Calculated properties

At the LDA level, neutral zirconium on the strontium site in rhombohedral SrZrAs2 (space group R-3m) (simulation box of 28 atoms) shows a density of states within about 0.4 eV of the Fermi level of 0.252 states/eV per atom.
At the PBEsol level, a hafnium atom occupying a titanium lattice site (site 3 of 3) in trigonal Ti6C5N (space group P-3m1) (dopant: Hf, 16.7%) shows a density of states within about 0.4 eV of the Fermi level of 0.212 states/eV per atom.
At the PBEsol level, a cadmium atom occupying a gallium lattice site in cubic ordered IrIn1.25Ga0.75 (space group P-43m) (substitution level 1/6) shows a density of states within about 0.4 eV of the Fermi level of 0.427 states/eV per atom.
At the PBEsol level, Pt3CoSi4 (space group P21/m) shows a density of states within about 0.4 eV of the Fermi level of 0.251 states/eV per atom.
According to r²SCAN, a nitrogen atom occupying a carbon lattice site (site 1 of 6) in trigonal NbSiC2 (space group P3m1) (dopant: N, 5.56%) has a density of states within about 0.4 eV of the Fermi level of 0.348 states/eV per atom.
At the PBE level, a gallium atom occupying an indium lattice site (site 2 of 2) in monoclinic Mg5In2 (space group C2/m) (dopant: Ga, 25%) shows a density of states within about 0.4 eV of the Fermi level of 0.375 states/eV per atom.
At the PBEsol level, a vanadium atom occupying a titanium lattice site in trigonal TiSi2TaC4 (space group P3m1) (substitution level 1/4) (remark: doubtful: the average over energy may be far from the value at the Fermi level itself, and can even change the other way) shows a density of states within about 0.4 eV of the Fermi level of 0.271 states/eV per atom.
According to rSCAN, a two-dimensional structure of ordered Ta0.75Nb0.25Se2 has a density of states within about 0.4 eV of the Fermi level of 0.605 states/eV per atom.
According to LDA, a neutral sulfur-site vacancy in cubic MnS (space group Fm-3m) (simulation box of 32 atoms) has a density of states within about 0.4 eV of the Fermi level of 0.836 states/eV per atom, a spin polarisation near the Fermi level of -15.29 %, a net spin moment of the cell of 50.4 μB and a largest spin moment on one atom of 3.305 μB.
At the LDA level, WMo2TaN4 (space group P-6m2) shows a density of states within about 0.4 eV of the Fermi level of 0.342 states/eV per atom.
According to PBEsol, a zinc atom occupying an aluminum lattice site (next to 8 Al and 4 W) in tetragonal NbWAl6 (space group P4/mmm) (dopant: Zn, 4.17%) has a density of states within about 0.4 eV of the Fermi level of 0.352 states/eV per atom.
According to revPBE, monoclinic Ir2NiSi6 (space group C2/m) has a density of states within about 0.4 eV of the Fermi level of 0.263 states/eV per atom.